formula & space group & system & theory & remark & result \\
\hline
hydroxylated monoclinic ZrO2(-111), with 4.5 bridging OH per nm² & - & reaction O-[C4H12NSi]* + MoO2Cl2 → O-MoOCl2(O[C4H12NSi])* at a full inhibitor layer of bis(dimethylamino)dimethylsilane (bound by SiMe2(NMe2)2 + H* → SiC4H12N* + C2H7N; 2.3 per nm²), less one molecule per cell,, 1.33 nm² cell, gas at 10 Pa & transition-state theory on r²SCAN+rVV10 & not checked against measurements; with estimated vibrations & log10 of the forward prefactor in s⁻¹ at 400 °C, with the adsorbed state as the initial state 13.2; log10 of the surface reaction rate constant relative to the adsorbed state, k in s⁻¹, T = 400 °C -11.4 \\
Ca,O-codoped wurtzite Al$_{0.75}$Sc$_{0.25}$N with 4.17% of the cation sites occupied by Ca and 4.17% of the anion sites by O & - & stress-free, one quasi-random Al34Sc12Ca2N46O2 cell & LDA & the same calculation in r2SCAN+rVV10 missed its lab check & ordinary component of the high-frequency dielectric tensor, E ⊥ c 5.15; ε∞ (E ∥ c) 5.40 \\
Bi-substituted InAs (F-43m, 3.12% Bi occupancy on the As site, 5.6×10²⁰ cm⁻³) & - & periodic array of neutral dopants, at the undoped r2SCAN+rVV10 lattice, no spin-orbit coupling & r²SCAN & not checked against measurements & conduction-band velocity normalised to the undoped value, after correction for supercell folding, at the energy to which one electron per dopant would fill the band 1.01; Bloch spectral weight of the unfolded CB where E$_{F}$ would lie if each dopant donated one electron 96 %; Bi contribution to the conduction band at the energy reached by filling it with one electron per dopant 1.1 %; contribution of the replaced host atom to the conduction band before doping, at the Fermi level for one electron per dopant 1.1 % \\
gas-phase dissociation Ru(Me-amd)2(CO) → Ru(Me-amd)2 + CO & - & Me-amd: N,N'-dimethylacetamidinato & B2GP-PLYP-D3(BJ)//ωB97X-D3(BJ) & not checked against measurements & 0 K bond dissociation energy 1.97 eV \\
monoclinic hafnium oxide & P2$_{1}$/c & $\mathrm{Sn_{Hf}}$-$\mathrm{V_{O}}$ associate, charge +1, spin 1/2, on the O site with 3 Hf at a mean 2.08 Å, about C1 symmetry, nucleus: O with 3 Hf at 2.14 to 2.21 Å and 1 Sn at 2.18 Å, 2.18 Å from the atom with the most spin & HSE06 & this charge is never the stable one & isotropic hyperfine interaction with the oxygen-17 nucleus -67.4 MHz; A$_{dip}$(¹⁷O) (A∥ = A$_{iso}$ + 2A_dip) -13.8 MHz; ¹⁷O C$_{Q}$ -2.35 MHz; EFG asymmetry (V$_{xx}$ − V$_{yy}$)/V$_{zz}$ 0.28; net unpaired spin inside the atomic Voronoi polyhedron 0.092 electrons; local s-channel spin population (PAW-sphere projection) 0.008 electrons \\
gas-phase reaction As(OEt)3 + HF → AsF(OEt)2 + EtOH & - & - & transition-state theory on PBE0-D3(BJ) & not checked against measurements; the barrier from the reactants' complex may be much higher & log10 of the pseudo-first-order rate constant in s⁻¹ at 100 Pa of co-reactant and 200 °C -2.7; log10 of the pseudo-first-order rate constant in s⁻¹ at 100 Pa of co-reactant and 300 °C -1.9; log10 of the pseudo-first-order rate constant in s⁻¹ at 100 Pa of co-reactant and 400 °C -1.3 \\
gas-phase reaction Si(CH3)3(N(C(CH3)(NCH(CH3)2))(CH(CH3)2)) → Si(CH3)3(N(C(CH3)(N))(CH(CH3)2)) + CH3CHCH3 & - & - & a collision-limit estimate on r²SCAN-D4//PBE0-D3(BJ) with Lindemann falloff & not checked against measurements & upper-limit log10 k (k in s⁻¹) at 300 °C with 100 Pa of N$_{2}$ as bath gas -4.2 \\
gas-phase ligand exchange between WO2Cl2 and Si2H6 to form WH(O)2Cl and SiH3SiH2Cl & - & - & transition-state theory with Eckart tunneling on ωB97M-V//ωB97X-D3(BJ) & not checked against measurements & log10 rate constant (cm3 molecule-1 s-1, 100 °C, high-P limit) -29.0; log10 rate constant (cm3 molecule-1 s-1, 200 °C, high-P limit) -25.9; log10 rate constant (cm3 molecule-1 s-1, 300 °C, high-P limit) -23.9; log10 rate constant (cm3 molecule-1 s-1, 400 °C, high-P limit) -22.5 \\